First-principles data

With r²SCAN, we obtain for GaInS5Te (P1) (remark: doubtful: the cell and its end members may not have kept one structure) a formation energy referenced to the P1 phases of In2TeS5 and Ga2TeS5 of -0.703 meV per atom.